Simulation summary

formula & space group & case & theory & d(Ga–N) of the most stretched bond at tensile strain ε = 12.5% [angstrom] & d(Ga–N) of the most stretched bond at tensile strain ε = 13.4% [angstrom] & d(Ga–N) of the most stretched bond at tensile strain ε = 15% [angstrom] & d(Ga–N) of the most stretched bond at tensile strain ε = 17.5% [angstrom] \\
\hline
gallium nitride & P6$_{3}$mc & WZ, [0001] tension, other σ$_{ij}$ = 0 & r2SCAN & 2.187 & 2.218 & 2.292 & 2.449 \\